DFT results

At the r2SCAN level, BiAu3 in R-3m shows a calculated band gap in the presence of spin-orbit coupling of 0.00 eV. At the r2SCAN level, Sn4In15Mg in P4/mmm shows a calculated band gap in the presence of spin-orbit coupling of 0.00 eV. At the r2SCAN level, IrTiSc in Pnma shows a calculated band gap in the presence of spin-orbit coupling of 0.00 eV. At the HSE06 level, Ti3PtBa4O12 in P3m1 shows a calculated band gap in the presence of spin-orbit coupling of 2.39 eV. According to r2SCAN+rVV10, SnRuBaP in P4/nmm has a calculated band gap in the presence of spin-orbit coupling of 0.00 eV. According to r2SCAN, AlAu2Sr2 in Fdd2 has a calculated band gap in the presence of spin-orbit coupling of 0.00 eV. At the r2SCAN level, Ir2Hf3Sc in Pmc2_1 shows a calculated band gap in the presence of spin-orbit coupling of 0.00 eV. According to r2SCAN+U+rVV10, V2FrBr6 in C2/m has a calculated band gap in the presence of spin-orbit coupling of 0.00 eV. According to HSE06, SnSc2O2 in I4/mmm has a calculated band gap in the presence of spin-orbit coupling of 0.00 eV. According to r2SCAN+rVV10, Zr2CI2 in P-3m1 has a calculated band gap in the presence of spin-orbit coupling of 0.00 eV. According to HSE06, MgTiPt2Bi2 in I-42d has a calculated band gap in the presence of spin-orbit coupling of 0.07 eV. According to r2SCAN, Rh12Ir3Cu in P4/mmm has a calculated band gap in the presence of spin-orbit coupling of 0.00 eV. According to r2SCAN, AuHf2ScN in P4/mmm has a calculated band gap in the presence of spin-orbit coupling of 0.00 eV. According to r2SCAN, Sn3Zn2Ba2 in Cmcm has a calculated band gap in the presence of spin-orbit coupling of 0.00 eV. According to r2SCAN+rVV10, Bi5Se8 in F-43m has a calculated band gap in the presence of spin-orbit coupling of 0.00 eV. At the r2SCAN level, Pt3Pd4Nb4 in C2/m shows a calculated band gap in the presence of spin-orbit coupling of 0.00 eV.